First-principles data

Cd4PbS3Se2 (C2/m) was studied in DFT (PBEsol), where its volume equals 21.8 Å³ per atom.